Calculated properties

IrMn3 [Pmmn] by r²SCAN -> states at the Fermi level 0.55 per eV per atom
Ti2NbNi2 [P4/mbm] by r²SCAN -> states at the Fermi level 0.73 per eV per atom